Computed values

Crystal  Symmetry  Case  Theory  Remark  Electron affinity [eV]  lab value
O8 Te3 Zn2  C2/c, monoclinic  (001) slab, 11.5 Å film  GGA-PBEsol  -  2.6  -
N3 Sc2 Y1  Cmcm, orthorhombic  (001) slab, 11.7 Å film  GGA-PBEsol  -  3.3  -
Pb2OFCl  Cmme  (110) surface, 5.3 Å film  HSE  -  2.1  -
wurtzite GaAs  P6₃mc, hexagonal  (101̄0) slab, 3.5 Å film  HSE06@PBE  -  3.4  GaAs (cubic, F-43m): electron affinity = 4.07 eV
Cd1 Hg2 S3  P3m1, trigonal  (112̄0) slab, 4.2 Å film  GGA-PBE  -  4.3  -
O5 Ta2  Cmmm, orthorhombic  (010) slab, 13.0 Å film  GGA-PBEsol  -  4.8  O5 Ta2 (phase not stated): electron affinity = 3.3 eV
rutile HfO₂  P4₂/mnm, tetragonal  (001) slab, 9.7 Å film  HSE06@PBE  -  1.8  HfO2 (phase not stated): electron affinity = 2.5 eV
Hf1 O7 Si1 Y2  Cm, monoclinic  (010) slab, 13.8 Å film  GGA-PBEsol  -  1.7  -
Bi2 Sb2 Se3 Te3  -  two-dimensional crystal  GGA-PBEsol  doubtful  4.8  -
Al2 Li1 Na1 Se4  C222₁, orthorhombic  (100) slab, 9.1 Å film  PBEsol+D3  -  3.5  -
S1 Se3 W2  P2/m, monoclinic  two-dimensional crystal, 2 layers  LDA  -  4.2  -
MnZnTe2  R3m  (11-20) surface, 8.7 Å film  GGA-PBEsol  not the ground state  4.5  -
Ga1 In3 S1 Se3  Cm, monoclinic  two-dimensional crystal, 2 layers  rev-vdW-DF2  doubtful  4.9  -
monoclinic Cu₂SnS₃  -  (010) slab, 5.7 Å film  GGA-PBE  -  4.9  -
As1 Li2 P1 Zn2  R3m, rhombohedral  (112̄0) slab, 4.1 Å film  LDA  -  2.6  -
Se1 Zn1  -  thin (110)-oriented layer, about 12 Å thick, with Te for the outermost Se  HSE06@PBE  -  3.3  -